DFT results

* Pca2₁ Hf0.5Zr0.5O2 with 6.25% Sr on cation sites, compensated by vacancies on 3.12% of O sites, (001) film, +2% epitaxial strain, one Hf15Zr15Sr2O62 SQS supercell: r²SCAN+rVV10 ECN(Sr) 6.3, mean bond distance of Sr to its bonded neighbours 2.472 Å, ECN(Hf) 6.5, mean bond distance of Hf to its bonded neighbours 2.136 Å, ECN(Zr) 6.3, mean bond distance of Zr to its bonded neighbours 2.146 Å
* Sr-doped rutile TiO2 with 1 Sr replacing Ti and 1 O vacancy per 12 formula units, most stable of the configurations tested, unstressed, P1 space group: r²SCAN+rVV10 (remark: not checked against measurements; the rutile cell is probably only metastable; the rutile cell is partly reconstructed; the rutile cell can't hold a distortion that may lower it) effective co-ordination number of strontium 7.7, maximum atomic displacement of Sr relative to its ideal position 1.56 Å, maximum atomic displacement of O relative to its ideal position 0.38 Å